According to PW91, TaSiC<sub>2</sub> (R3m, rhombohedral) has a density of states within about 0.4 eV of the Fermi level of 0.342 states/eV per atom.
According to DFT-LDA, V6Bi3Sb (R3m) has a density of states within about 0.4 eV of the Fermi level of 0.953 states/eV per atom and an energy of mixing from V3Sb2 and V3Bi2 in the R-3m structure of 13.82 meV/atom.
According to DFT (PBE), B<sub>2</sub>PN (P4/mmm, tetragonal) has a density of states within about 0.4 eV of the Fermi level of 0.330 states/eV per atom and a highest zone-centre vibration of the computed cell of 653.3 cm⁻¹.
At the DFT (PBE) level, the neutral Si vacancy (6-fold site) in TiReSi (P-62m, hexagonal) (27 atoms/cell) shows a density of states within about 0.4 eV of the Fermi level of 0.588 states/eV per atom.